First-principles data

* orthorhombic BaSrMg4In2Ga2 in Amm2: PBEsol isotropic aggregate V_P 4.141 km/s, transverse acoustic velocity v_T in polycrystalline form 2.446 km/s, Debye temperature from elastic constants 271.6 K
* rhombohedral GeSi3 in R3m: GLLB-SC calculated bandgap 0.92 eV
* CrB-type YGe in Cmcm, shear strain of +2.4% between the [010] and [100] directions: r²SCAN+D3(BJ)+SOC density of states within about 0.2 eV of the Fermi energy 0.451 states/eV per atom, Fermi-surface average of v_F 5.001 10⁵ m/s, E_strain 2.316 meV per atom, tangential stress 1.371 GPa
* Sc4ZrZn in P4/mmm: LDA (VWN) calculated bandgap 0.00 eV
* tetragonal LaSc2RhZn2 in I4mm: HISS+SOC (remark: doubtful: the cell and its end members may not have kept one structure) mixing enthalpy with respect to P4/mmm Sc3RhZn2 and P4/mmm La3RhZn2 62.71 meV per atom
* cubic BaPt4In in F-43m: rSCAN density of states within about 0.2 eV of the Fermi energy 0.300 states/eV per atom
* monoclinic La2Zn3Hg3Si2 in C2: AM05 (remark: doubtful: it includes the strain energy of another functional's geometry) enthalpy of formation -0.42 eV atom⁻¹
* Pd4CuAl3 in P4/mmm: MS1 density of states within about 0.2 eV of the Fermi energy 0.353 states/eV per atom
* orthorhombic Ga3AlNAs3 in Amm2: SCAN density of states within about 0.2 eV of the Fermi energy 0.089 states/eV per atom
* V6AlSn in Amm2: PET-OMat-S (machine-learned potential) volume per atom 14.7 Å³ per atom
* GaAl4P5 in I-4: PBEsol transverse acoustic velocity v_T in polycrystalline form 4.169 km/s, Debye temperature from elastic constants 505.5 K
* tetragonal BeInAlSe4 in I-4: HSE06 calculated bandgap 2.52 eV
* Ga2Al3P5 in R3m, at 4 GPa: PBEsol calculated minimum vertical band gap 2.079 eV
* Al4NPAs2 in I-4: PBEsol (remark: doubtful) static relative permittivity 12.7
* rhombohedral Ca2Ni3Au in R-3m: HSE06 volume per atom 16.8 Å³ per atom
* tetragonal LaRuRhP2 in I-4m2: LAK density of states within about 0.2 eV of the Fermi energy 0.373 states/eV per atom
* orthorhombic ScAgAlSn in Pmmm, cell parameters taken from ScAgGaSn: HSE06 density of states within about 0.2 eV of the Fermi energy 0.272 states/eV per atom, Fermi-surface average of v_F 8.861 10⁵ m/s
* MgZr2Rh in P4mm, at 6 GPa: HSE06 calculated bandgap 0.00 eV
* Al7NP6 in I-4m2, on the lattice of Ga7NP6: PET-OMAD-S (machine-learned potential) (remark: without LO-TO splitting) ω_max(Γ) 524 cm-1
* Zn6Se2TeS3 in P1: PBEsol enthalpy of formation -0.68 eV atom⁻¹
* trigonal Hf2SnS3Se3 in P3m1, (0001) in-plane biaxial strain of -3%: r²SCAN+D3(BJ) unit-cell edge length a 3.590 angstrom, unit-cell edge length c 18.44 angstrom, calculated density 6.525 g cm⁻³, mean NN distance 2.581 angstrom, smallest first-neighbour distance of sulfur 2.519 angstrom, maximum distance from S to its first-shell neighbors 2.551 angstrom
* InGeS in P4/nmm: r²SCAN enthalpy of formation -0.11 eV atom⁻¹
* tetragonal Ni2PtMn in P4/mmm, cell parameters taken from Ni2PtPd: SOGGA (remark: without LO-TO splitting) ω_max(Γ) 250 cm-1
* Be4ZrTi in Immm, +1% biaxial strain in the (001) plane: HISS density of states within about 0.2 eV of the Fermi energy 0.369 states/eV per atom
* tetragonal barium oxide (BaO) in P42/mnm: LDA volume per atom 25.7 Å³ per atom
* cubic Rb2KIrBr6 in Fm-3m: AM05 volume per atom 34.9 Å³ per atom
* tetragonal Sr2Mn2OSe2F2 in I4/mmm, at 12 gigapascals: PBEsol+DMFT largest screened d-shell local moment in the paramagnetic phase 4.756 μB, max. instantaneous d moment 4.780 μB
* orthorhombic TaMoCN in Pmn21: MACE-MPA-0 (machine-learned potential) enthalpy of formation -0.51 eV atom⁻¹
* Al2Ga3P3Se3 in Pm: LDA directional harmonic mean hole mass ⟨1/m_h*⟩⁻¹ 0.566 m0, mixing enthalpy with respect to Pmm2 Ga5P3Se3 and Pmm2 Al5P3Se3 -2.432 meV per atom
* tetragonal Nb8CuAg3 in I4mm: r²SCAN enthalpy of formation 0.12 eV atom⁻¹
* fcc gold, under uniaxial strain of +3% in the [001] direction, other dimensions fixed: r²SCAN density of states within about 0.2 eV of the Fermi energy 0.275 states/eV per atom, Fermi-surface average of v_F 14.16 10⁵ m/s, direction-averaged Drude plasma frequency 9.020 eV, ω_p (basal plane) 9.011 eV, unscreened plasma frequency along c 9.036 eV, (ρλ)_avg over directions 8.664 10⁻¹⁶ Ω m²; vs experiment: unstrained Au (Fm-3m): plasma energy 9 eV, plasma energy 8.6 eV (Drude model), plasma energy 9 eV (Drude, interband term separate)
* LiScPtSi in F-43m: SCAN (remark: doubtful: it includes the strain energy of another functional's geometry) enthalpy of formation -1.08 eV atom⁻¹